* an isolated pair of neutral O and Ag atoms, lowest electronic state found, classical scattering by the repulsive part of the potential, by centre-of-mass energy: scalar-relativistic PBE0 (remark: not checked against measurements) elastic momentum-transfer cross section Qm at 100 eV 2.76 Å², elastic momentum-transfer cross section Qm at 300 eV 1.64 Å², elastic momentum-transfer cross section Qm at 1000 eV 0.840 Å², elastic momentum-transfer cross section Qm at 3000 eV 0.385 Å²
* an isolated pair of neutral F and Ba atoms, lowest electronic state found, classical scattering by the repulsive part of the potential, by centre-of-mass energy: scalar-relativistic CCSD(T) (remark: not checked against measurements) elastic momentum-transfer cross section Qm at 100 eV 3.23 Å², elastic momentum-transfer cross section Qm at 300 eV 2.03 Å²